Simulation summary

crystal  symmetry  theory  Hill-averaged shear modulus GH [GPa]  Young's modulus E in the Hill approximation [GPa]  C11 [GPa]  C12 [GPa]  C13 [GPa]  C33 [GPa]
Zn2SnGeO6  R3  rigid-ion Morse (force field)  108.9  278.5  362.2  133.1  133.7  363.9